RuTi [Pm-3m], Fe migration by the vacancy mechanism, on Ti's site, paired with a vacancy of Ti by optB86b-vdW on r2SCAN geometries (remark: not checked against measurements; an upper bound; activation energies built on it missed their lab check) → Em (3D) 2.58 eV, highest saddle-point energy for solute jumps, relative to the most stable solute–vacancy pair 2.32 eV
β-Si₃N₄(0001) terminated with 6.0 NH₂ and 6.0 NH groups per nm², reaction N-SiH(NH2)(NMe2)* + NH3 → N-SiH(NH2)2* + HNMe2 (co-reactant's ligand exchange; following N-H* + SiH(NMe2)3 → N-SiH(NMe2)2* + HNMe2 and then N-SiH(NMe2)2* + NH3 → N-SiH(NH2)(NMe2)* + HNMe2; the grafted Si is bonded to one NH of the surface), 1.50 nm² cell by HSE06-D3(BJ)//r2SCAN+rVV10 (remark: not checked against measurements) → energy change on reactant adsorption (adsorbed minus separated) -0.35 eV, overall reaction energy ΔE (isolated reactants → isolated products) 0.16 eV, reaction energy ΔE at the best site sampled, with reactants and products at infinite separation 0.10 eV, reaction energy from isolated reactants to adsorbed products (before desorption) -0.23 eV, desorption energy of the gaseous byproduct 0.39 eV
amorphous InGaZnO4 with 6.9 OH per nm², band of the antisymmetric C-H stretch of CH3 bonded to Sn (6 modes per cell) at the reacting site before the step O-SnMe3* + H2O → O-SnMe2(OH)* + CH4 (earlier: SnMe4 binds at O-H and loses Me as CH4), 1.2 nm² cell by rev-vdW-DF2 (remark: one small patch, and a learned potential made the glass) → d_avg of the bonds involved in the stretching mode 1.099 Å
monoclinic Al₇BN₈ [Cm], point defect Gd_B, an ordered alloy by r2SCAN (remark: this charge state isn't settled; may be far off, from a poor partition) → Bader charge of the Gd atom in charge state -2 1.88 e
B1-phase Zn₀.₆₇Mg₀.₃₃O with In occupying 12.5% of the cation sites and 6.25% of the cation sites vacant for charge compensation, stress-free, one quasi-random Zn23Mg16In6O48 cell by HSE06 on r2SCAN+rVV10 geometries (remark: this method missed its lab check) → calculated band-gap energy (counting any defect levels) 3.12 eV
hydroxylated monoclinic ZrO₂(1̄11) surface (4.5 bridging OH/nm²), surface O atom (bonded to 3 Zr, and to Si of the adsorbate; 0.6 Å below the adsorbate-free surface's top heavy atom) beside intact adsorbed Si2Cl6, coverage 0.75 per nm² by r2SCAN on r2SCAN+rVV10 geometries (remark: partly dissociated, with a bond stretched by over 18%; a bond of the surface opens) → atoms-in-molecules (AIM) charge on O in the ground state -1.52 e, Bader charge of O with the core hole (hole charge included) -0.92 e
silicon dangling bond back-bonded to three oxygen atoms near the interface of SiO₂ with Si₀.₅Ge₀.₅(001) coherently strained to Si, 3.6 Å into the amorphous SiO2 from interface 2, total charge 0, reaction: Si-H + H2O → Si-OH + H2 by HISS + transition-state theory with a kT/h prefactor (remark: one path at one site in one model; an end point may not be fully relaxed; the products have a lower arrangement; not checked against measurements) → common logarithm of the zero-point-corrected back-reaction rate in s⁻¹ at 125 °C -14.0, common logarithm of the zero-point-corrected back-reaction rate in s⁻¹ at 400 °C -2.8
cubic Si (elemental silicon) [Fd3̄m], substitutional Rh on the Si site at a perfect screw dislocation, Burgers vector 1/2⟨110⟩, line along ⟨110⟩, core structure: glide set, reconstructed with a double period, one defect per 15.4 Å of line by dielectric-dependent r2SCAN hybrid on r2SCAN geometries (remark: the same calculation in r2SCAN missed its lab check) → dislocation binding energy with the Fermi level at the middle of the band gap, positive if attractive, defect charge +1 in the bulk and -1 at the dislocation core 1.13 eV